DFT results

Calculations on ordered Cd₀.₇₅Zn₀.₂₅Te₀.₅Se₀.₅ (space group Pm, monoclinic) (-0.75% biaxial strain in the (001) plane) with PBEsol yield an average volume per atom of 29 Å3/atom.